| compound | space group | case | method | remark | result |
|---|---|---|---|---|---|
| a-Al₂O₃ surface, no adsorbates | - | reaction AlCl3* + TMEDA(g) → AlCl3(TMEDA)* (TMEDA = tetramethylethylenediamine) at a top Al atom (originally bonded to 3 O), 1.11 nm² cell | ωB97M-V//r2SCAN+rVV10 | not checked against measurements; a state may be metastable; one patch of a glass that a learned potential made | reaction energy of the ligand's uptake -1.24 eV |
| a-In–Ga–Zn–O with cation ratio In:Ga:Zn = 3:2:1 | - | In atom (bonded to 5 O; 3.15 Å from the defect) at interstitial H (charge -1; as H on metal; nearest metals Zn at 1.8 Å, In at 1.9 Å, Ga at 2.9 Å, Zn at 3.1 Å and In at 3.1 Å) | r2SCAN | not checked against measurements; a learned potential made the glass; usually not the lowest form at this charge; without the cell's charged background, about 0.2 eV higher per unit of positive charge; with the core hole its sign may differ | initial-state In 1s binding-energy shift (relative to its element's mean in the defect-free film) 0.12 eV; initial-state In 1s binding-energy shift (relative to the same atom without the defect) -0.10 eV |
| InGaZnO₄ in a low-density amorphous state at 4.75 g/cm³ | - | H atom (neighbours Ga at 1.71 Å (which has 3 O), In at 2.06 Å (5 O); nearest O at 2.65 and 2.79 Å) at an O vacancy holding one H (charge +1; as H on metal; the missing O was bonded to 2 In, 1 Ga and 1 Zn; nearest metals Ga at 2.0 Å, In at 2.0 Å, In at 2.5 Å, Zn at 2.8 Å and Zn at 3.5 Å) | r2SCAN | such values missed their lab check, which had only other elements; a learned potential made the glass | quadrupole coupling C_Q of ²H 0.041 MHz; field-gradient asymmetry η 0.66 |
| gaseous [Al(NHMe)3]2 | - | - | PBE0-D3(BJ) | - | shortest Al-N distance (centre to ligand) 1.792 Å; longest Al-N distance (centre to ligand) 1.956 Å; intrinsic atomic orbital charge on the central Al 1.20 e; Bader charge on the central Al 2.48 e; distance between the two central atoms 2.800 Å |
| porous OSG low-k dielectric (SiCOH) with Si:CH3 = 3:2 (represented by Si₂₇C₁₈O₄₅H₅₄) | - | one HCl molecule, at one cell's lowest site, centred 3.01 Å from the nearest atom of the undisturbed glass, closest contact H to O 1.78 Å | r2SCAN on r2SCAN+rVV10 geometries | not checked against measurements; the glass is a bond-switching model | solution energy (from the free gas, negative if bound) -0.29 eV |
| Si(100)-(2×1):H with one H per dimer atom | - | reaction Si-H* + MoCl5 → Si-MoCl4* + HCl, 1.18 nm² cell, gas at 10 Pa | transition-state theory on HSE06-D3(BJ)//r2SCAN+rVV10 | not checked against measurements; with estimated vibrations | log10 of the rate constant of desorption of the gaseous product in s⁻¹ (250 °C) 13.0 |
| solid In(acac)3 | - | molecular crystal, space group P21/c, 4 formula units per primitive cell, hypothetical packing copied from the Cr analogue | r2SCAN+rVV10//rev-vdW-DF2 | the same calculation in rev-vdW-DF2 missed its lab check on differences between like compounds | static sublimation energy (no vibrations) 147.3 kJ/mol; sublimation enthalpy at 298 K 143.1 kJ/mol |
| gaseous SiF2(CH3)2 | - | 10 Pa in 100 Pa of N2 | unimolecular rate theory on PBE0-D3(BJ) | the same calculation in ωB97M-V missed its lab check on main-group rates; faster routes may be missing | log10 of an upper bound on the total one-step unimolecular decomposition rate in s⁻¹ (100 °C) -36.3; log10 of an upper bound on the total one-step unimolecular decomposition rate in s⁻¹ (200 °C) -24.8; log10 of an upper bound on the total one-step unimolecular decomposition rate in s⁻¹ (300 °C) -17.2; log10 of an upper bound on the total one-step unimolecular decomposition rate in s⁻¹ (400 °C) -11.9; temperature at which an upper bound on the total one-step unimolecular decomposition rate reaches 0.01 s⁻¹ 725 °C |
| TiO₂ with a rutile-type crystal structure | - | (110) film strained 25% of the way to the lattice of IrO2, space group P42/mnm, the ideal rutile cell's axes a ≤ b, single domain at 0 K and fixed strain | r2SCAN+rVV10 with PBEsol's Born charges and ε∞ | this method missed its lab check; functionals disagree on whether it's polar; its symmetry isn't settled; one mode may be slightly unstable; undoped rutile TiO2 comes out much too soft | lowest principal static permittivity 460; middle principal static permittivity 474; highest principal static permittivity 11880 |
| HfF₄(100) slab | - | reaction Hf* + 4 F* + 3 SiH4(g) → Hf vacancy + HfH3F(g) + 3 SiH3F(g) at a top Hf atom (originally bonded to 6 F), 1.52 nm² cell | rev-vdW-DF2//r2SCAN+rVV10 | r2SCAN+rVV10 missed its lab check on which materials etch | overall reaction energy per atom removed 6.21 eV |
| Ge(GeH₃)₂F-GeH₃ + CH3COOOH reaction (aqueous Ge-Ge oxidation, cluster model of Ge) | - | 3 further explicit waters, etchant at 1 mol/L, one-step oxidation | ωB97M-V/SMD//B3LYP-D4 | this method missed its lab check | electronic energy of the reactant complex relative to the separated reactants -38.1 kJ/mol; electronic energy of the product complex relative to the separated reactants -422.2 kJ/mol |
| non-crystalline SiOCN with 11 atom % H (represented by Si₄₀O₄₀N₁₈C₁₀H₁₄) | - | one He atom | transition-state theory on rev-vdW-DF2 on r2SCAN+rVV10 geometries | not checked against measurements; the glass is a bond-switching model; uncertain by an order of magnitude or more; a real film may be far more permeable | log10 of the permeability in mol/(m s Pa) (dilute gas, 25 °C, median over 5 cells) -17.8; log10 of the permeability in mol/(m s Pa) (dilute gas, 200 °C, median over 5 cells) -16.1; log10 of the permeability in mol/(m s Pa) (dilute gas, 400 °C, median over 5 cells) -15.2 |
| Rh(acac)2* + O* → Rh(CH₃C(O)CHC(CH₂)O)(acac)* + OH* on Rh(111) | - | acac: acetylacetonate | r2SCAN+rVV10//rev-vdW-DF2 | the same calculation in rev-vdW-DF2 missed its lab check; the slab's lower magnetic state isn't used | activation barrier from the separately adsorbed reactants 1.01 eV |
| gas-phase dissociation AuMe(N2) → AuMe + N2 | - | - | r2SCAN-D4//ωB97X-D3(BJ) | not checked against measurements | bond dissociation energy at 0 K 0.74 eV |
| Lu₃BC₃ | Cmcm | r2SCAN structure, axes a < b < c | LAK | - | ballistic conductance per area (across the (001) plane) 0.101 ×10¹⁵ S/m²; ballistic conductance per area (across the (100) plane) 0.113 ×10¹⁵ S/m²; ballistic conductance per area (across the (010) plane) 0.114 ×10¹⁵ S/m²; ballistic conductance per area (across the (110) plane) 0.121 ×10¹⁵ S/m²; ballistic conductance per area (across the (101) plane) 0.115 ×10¹⁵ S/m²; ballistic conductance per area (across the (011) plane) 0.116 ×10¹⁵ S/m² |
| bare W(110) | - | tricarbonyl(trimethylenemethane)ruthenium adsorbed on a full inhibitor layer of butanal (bound by butanal → C4H7O* + ½ H2; 4.0 per nm²), less one molecule per cell,, 1.48 nm² cell, gas at 10 Pa | transition-state theory on optB88-vdW//r2SCAN+rVV10 | not checked against measurements; it binds more strongly between the inhibitors; with estimated vibrations | log10 of the equilibrium fractional coverage by the intact molecule, ignoring reactions (250 °C) -5.0 |
| thermal ALD of RuSi on Ru/Si-terminated CsCl-type RuSi(110) from Ru(tmm)(CO)3, then SiH3Cl | - | doses: 10 Pa for 2 s then 100 Pa for 10 s, with 5 s purges, tmm: trimethylenemethane | a mean-field microkinetic model on RPBE//rev-vdW-DF2 (worse than guessing on published processes) | this model missed its lab check; the model has no sink for the precursor's carbon, so any that stays limits growth; saturation is unsure, as dense layers rebuild the surface; no growth of RuSi; that may be false, as this functional puts deposition too far uphill | net Ru growth per cycle (400 °C) 0.00 atoms/nm²; net Si growth per cycle (400 °C) 0.00 atoms/nm² |
| quartz (silicon dioxide) | P3₂21 | F atom occupying an O lattice site (FO), charge +1, atom: Si with 3 O at 1.57 to 1.58 Å and 1 F at 1.77 Å, 1.8 Å from the defect | HSE06 ΔSCF on r2SCAN geometries | such values missed their lab check; the frozen core may make Si's shifts 10 to 20% too large | core-level Si 2p binding-energy shift (relative to the perfect crystal) 2.25 eV |
| amorphous In-Ga-Zn oxide (In:Ga:Zn = 2:1:1) | - | O atom (bonded to 2 In and 1 Ga; 2.76 Å from the defect) at an O vacancy holding two H (charge +2; as one H on metal and a hydroxyl; the missing O was bonded to 2 Ga and 1 Zn; nearest metals Ga at 1.8 Å, Ga at 1.9 Å, Zn at 2.1 Å, Ga at 2.5 Å and Ga at 3.7 Å) | r2SCAN | not checked against measurements; a learned potential made the glass; without the cell's charged background, about 0.2 eV higher per unit of positive charge; with the core hole its sign may differ | initial-state O 1s binding-energy shift (relative to its element's mean in the defect-free film) -0.10 eV; initial-state O 1s binding-energy shift (relative to the same atom without the defect) 0.10 eV |
| aqueous-phase [RhCl(H₂O)₅]2+ | - | octahedral, singlet | ωB97M-V/SMD//B3LYP-D4 with no outer waters | - | Wiberg bond order from Rh to Cl 0.61; lowest Wiberg bond order from Rh to water 0.27; highest Wiberg bond order from Rh to water 0.36 |
| GaAs (F-43m) with Be on 3.12% of the Ga sites (6.9×10²⁰ cm⁻³) | - | periodic array of neutral dopants, at the undoped r2SCAN lattice, no spin-orbit coupling | HSE06 on r2SCAN geometries | not checked against measurements | Fermi level below the valence band edge (undoped host with as many holes in rigid bands) 0.228 eV; density of states at the Fermi level (undoped host with as many holes in rigid bands) 4.7e+21 per eV per cm³ |
| elementary step CH₂C(CH₂)NCCHN* → CH₂C(CH₂)NC* + HCN* on Ni-terminated δ-phase Ni₂Si(100) (b < a < c setting) | - | - | RPBE//rev-vdW-DF2 | - | activation barrier from the adsorbed reactant 1.16 eV |
| hydroxylated ZrO₂(-111) in the monoclinic phase, with 4.5 bridging OH/nm² | - | reaction O-H* + Ru(EtCp)2 → O-Ru(EtCp)* + EtCpH (Ru(EtCp)2 = bis(ethylcyclopentadienyl)ruthenium), 1.33 nm² cell | r2SCAN+rVV10 | - | length of the new Ru-O bond in the product 1.88 Å |
| GdScO₃ (perovskite) | - | (001) film at +2% biaxial strain, space group P21/m, pseudocubic axes a ≤ b | PBEsol | not checked against measurements | lattice constant a 4.018 Å; lattice constant b 4.018 Å; lattice constant c 3.880 Å; volume per formula unit 62.56 Å³; mean bond angle at the anions that join octahedra 140.8 degrees; largest deviation of a cell angle from 90° 3.0 degrees |
| hydroxylated β-Ga2O3(010), with 5.8 terminal OH and 5.8 bridging OH per nm² | - | surface Ga atom (bonded to 4 O, and to S of the adsorbate; 1.9 Å below the adsorbate-free surface's top heavy atom) beside the adsorbed product of the step OH* + EtSH → SEt* + H2O, coverage 0.73 per nm² | r2SCAN+rVV10 | the product may have lower forms | shortest bond length Ga-O 1.88 Å; longest bond length Ga-O 2.07 Å; bond length Ga-S (to the adsorbate) 2.29 Å |
| Si vacancy on the Si-terminated C54-TiSi₂(111) surface | - | top atoms shifted to the lowest form found in the cut's own cell, with a the shortest axis and c the longest | r2SCAN | not checked against measurements; its lowest form is 2 × Si vacancy plus Si adatom; a lower form of the defect may exist | effective formation energy (against the bulk, stoichiometric crystal at 300 °C) 0.42 eV |
| α-AlF₃(01-12), 5c site | - | reaction Al* + 3 F* + 2 NH3(g) → Al vacancy + AlF(NH2)2(g) + 2 HF(g) at a top Al atom (originally bonded to 5 F), 1.92 nm² cell | RPBE//r2SCAN+rVV10 | r2SCAN+rVV10 missed its lab check on which materials etch | overall reaction energy per atom removed 5.10 eV |
| an isolated pair of neutral Rh and Ba atoms | - | lowest electronic state found, spin-unrestricted | scalar-relativistic LDA | unlike r2SCAN's | net number of unpaired spins (0.8 Å apart) 1 |
| gaseous VCl3(NMe2) | - | name: trichloro(dimethylamido)vanadium | B2GP-PLYP-D3(BJ)//ωB97X-D3(BJ) | not checked against measurements; the double hybrid and the other functionals disagree; spin-contaminated | adiabatic ionization energy 6.67 eV |
| gas-phase reaction Ru(CH3)Cp(CO)2 → RuCp(CO)2 + CH3 | - | - | optB88-vdW//PBE0-D3(BJ) | not checked against measurements | reaction enthalpy at 298 K 232.7 kJ/mol |
| zircon-type ZrSiO₄ | - | La atom occupying a Si lattice site (LaSi) | HSE06 | less sure for a partly filled d or f shell; a charge may not be stable; the host's gap may be too narrow; not checked against measurements | transition level above valence band (+3/+2) 0.63 eV; transition level below conduction band (+3/+2) 5.82 eV; transition level above valence band (+2/+1) 0.68 eV; transition level below conduction band (+2/+1) 5.77 eV |
| stepwise complex formation equilibrium [GaCl₃(H₂O)] + Cl⁻ ⇌ [GaCl₄]⁻ + H₂O in aqueous medium | - | - | r2SCAN-D4/SMD//B3LYP-D4 with 12 explicit outer waters | the same calculation in ωB97M-V/SMD missed its lab check; the method's mean absolute error on like measurements is 1.9 log units | log10 of the binding constant at 25 °C -5.3 |